Simulation summary

According to RPBE on rescaled rev-vdW-DF2 geometries, outward diffusion of N at the Si/Ti-terminated C54-TiSi2(131) surface (axes a < b < c, the most weakly bound atom of an adsorbed layer of 5.4 N atoms/nm² (4 per cell), with the others left on the surface, from its most stable site 2.15 to 4.3 Å deep to that up to 2.15 Å deep) (remark: not checked against measurements) has an energy barrier for the entire pathway, neglecting zero-point vibrational energy of 1.20 eV.